{"formula": "low-density amorphous structure of InGaZnO4 at 4.75 grams per cubic centimetre", "case": "O atom (bonded to 1 In, 1 Ga and 1 Zn; 3.00 Å from the defect) at an O vacancy holding two H (charge +2; as one H on metal and a hydroxyl; the missing O was bonded to 2 In and 1 Zn; nearest metals In at 2.0 Å, Zn at 2.5 Å, Zn at 2.8 Å, Zn at 3.7 Å and Ga at 4.0 Å)", "xc": "r²SCAN", "remark": "such values missed their lab check; a learned potential made the glass; includes a lasting rearrangement of the glass", "C_Q (e²qQ/h) of ¹⁷O [MHz]": 5.41, "EFG asymmetry parameter η": 0.21}